First-principles data

* SnGe3 in P-4m2, dilute Cr solute: r2SCAN (remark: it replaces Ge) enthalpy of solution at saturation 1.47 eV, ΔV 0.3 Å³ per solute atom, magnetic moment of the solute atom 3.1 μB